SrB2HfO6 [R-3c] by r²SCAN => lowest ω_opt(Γ) (< 0 if imaginary) 48.96 cm^-1, relative permittivity εr (electronic contribution, averaged over directions) 3.122, orientationally averaged refractive index in the long-wavelength limit 1.767, optical birefringence (extraordinary minus ordinary) -0.127
Co2Ge2Si [P-3m1] by HSE => K0 179 GPa
Ba3La [Fm-3m] by WC => lowest ω_opt(Γ) (< 0 if imaginary) 66.18 cm^-1
BaNiSnSb [Cmcm] by MACE-MPA-0 (machine-learned potential) => K0 53 GPa
ScTaO4 [C2/c], under biaxial strain of -3.6% in the (001) plane by HSE => lowest ω_opt(Γ) (< 0 if imaginary) 130.3 cm^-1
InGa3N4 [R3m] by GFN1-xTB (tight binding) => cell volume per atom 14 Å³/atom
Fe5Sn [Cmmm] by TM (remark: doubtful: it includes the strain energy of another functional's geometry) => heat of formation 0.0 eV/atom
CoWF6 [R-3], at the lattice parameters of MnWF6 by MS-B86bl => DOS within ~0.2 eV of EF 0.734 states/eV per atom, spin polarization near the Fermi level -100 %, maximum site-projected spin moment 2.472 μ_B
LaRhP [I41md], -2.4% uniaxial strain along [110] by MACE-MPA-0 (machine-learned potential) => total energy per atom referenced to zero strain 3.569 meV per atom, stress along the uniaxial loading direction (positive for tension) -2.357 GPa
Sn2PbSi5 [P-42m] by HSE (remark: without LO-TO splitting) => highest optical phonon frequency at Γ 436 cm^-1
PtAu3 [C2/m] by r²SCAN => cell volume per atom 17 Å³/atom
HfCuSn [P63mc], +2% [1-100] uniaxial strain, lateral dimensions fixed by SCAN+rVV10 => DOS within ~0.2 eV of EF 0.346 states/eV per atom
ScCuSi [P-62m] by GGA-PBEsol => DOS within ~0.2 eV of EF 0.193 states/eV per atom
HfTaW2C4 [Cmmm] by r²SCAN => DOS within ~0.2 eV of EF 0.344 states/eV per atom
TaPO5 [P4/nmm], on the lattice of TaSbO5 by GGA-PBEsol => static k value 34
Ga3AlN4 [Amm2], uniaxial strain ∥ [001]: +3% by PET-OMat-S (machine-learned potential) => cell volume per atom 12 Å³/atom
V4Ga2CN [P-3m1] by GGA-PBEsol => stiffness matrix element C44 153.6 GPa, polycrystalline Poisson's ratio ν (Hill average) 0.231, longitudinal sound velocity vl (polycrystalline) 7.361 km/s, polycrystalline shear wave velocity 4.354 km/s, elastic Debye temperature θD 637.0 K
TiAs2S6 [R3], under biaxial strain of +1.5% in the (0001) plane by HSE06+D3 => lowest ω_opt(Γ) (< 0 if imaginary) 96.17 cm^-1
KVBr6 [C2/m] by r²SCAN+rVV10 => theoretical energy band gap 0.5 eV
BaNbP2O8 [C2/m] by OFR2 (remark: doubtful: a missing or small moment may come from starting with too little spin, or none) => DOS within ~0.4 eV of EF 0.482 states/eV per atom
CuC4N2H4Cl2 [C2/m] by PBEsol+D3(BJ) => theoretical energy band gap 0.3 eV
Nb2IrPt5 [I4/mmm], uniaxial strain ∥ [100]: -3% by HSE12s (remark: without LO-TO splitting) => highest optical phonon frequency at Γ 202 cm^-1
YZrIn [P63/mmc] by HSE => lowest ω_opt(Γ) (< 0 if imaginary) -161.4 cm^-1
NbRhGe [F-43m] by MACE-MPA-0 (machine-learned potential) => polycrystalline shear modulus in the Voigt-Reuss-Hill approximation 62.18 GPa, Hill Young's modulus EH 168.8 GPa, stiffness matrix element C11 260.9 GPa, stiffness matrix element C12 165.8 GPa, stiffness matrix element C44 74.46 GPa, polycrystalline Poisson's ratio ν (Hill average) 0.357